Calculated properties

Crystal; Space group; Functional; Result
BeCdPb2Bi4; I-4; PET-OMat-S (machine-learned potential); minimum optical phonon frequency ω_min at the Γ point (imaginary modes negative) 25.61 cm⁻¹
potassium hexafluorobismuthate; P312; PBEsol; formation energy per atom -2.2 eV atom⁻¹
post-perovskite magnesium metagermanate; -; r2SCAN; Γ-point frequency of the computational cell's topmost phonon branch 753.8 cm⁻¹
TiTa2Mo6; P-31m; EAM (force field); K0 223 GPa